Simulation summary

| Compound | Symmetry | Case | Functional | Remark | Result | measured |
|---|---|---|---|---|---|---|
| Td-tungsten(IV) selenide | Pmn2<sub>1</sub> | - | LDA | doubtful: it includes the strain energy of another functional's geometry | formation energy -0.5 eV per atom | WSe2 (P63/mmc): formation enthalpy = -190.2 kJ/mol (298.15 K, third-law evaluation of vapour pressures at 1173-1423 K, uncertainty 10 kJ/mol, Knudsen effusion) |
| η-diiron carbide | - | +3% biaxial strain in the (100) plane, other dimensions held | LDA | - | calculated band gap 0.0 eV | - |
| ZrTiO4 | Pmn21 | +3% uniaxial strain along [100] | PET-MAD-S 1.6 (machine-learned potential) | - | energy relative to the unstrained cell 7.616 meV/atom; uniaxial stress, positive in tension 4.316 GPa | - |
| A15 IrTi<sub>3</sub> | Pm-3n | - | r²SCAN | - | lowest optical phonon at the zone centre (negative if imaginary) 97.65 cm⁻¹ | - |
| Ba<sub>2</sub>FeTaO<sub>6</sub> (barium iron tantalate) | P4/mmm | - | revTPSS | not the ground state; doubtful: it includes the strain energy of another functional's geometry | formation energy -2.6 eV per atom | - |
| AgCu2Au | P3m1 | -2.4% biaxial strain in the (10-10) plane | PET-MAD-S 1.6 (machine-learned potential) | - | energy relative to the unstrained cell 9.178 meV/atom; mean in-plane stress, positive in tension -4.187 GPa | - |
| SnGaFe<sub>6</sub> | P-6m2 | spins alternating (0001) planes | LDA | doubtful: it includes the strain energy of another functional's geometry | energy relative to the ferromagnetic start 138.6 meV per Fe atom | - |
| 1T-tantalum disulphide | - | +1% uniaxial strain along [1-100] | PBE+D3(BJ) | - | lattice constant a 3.351 Å; lattice constant c 5.773 Å; density 7.289 g/cm³; mean distance to the nearest neighbour 2.467 Å; shortest distance from Ta to its first shell of neighbours 2.467 Å; longest distance from Ta to its first shell of neighbours 2.471 Å | unstrained TaS2 (1T, P-3m1): a = 3.365 Å; unstrained TaS2 (1s, P-3m1): density = 7.1 g/cm³ (pycnometry) |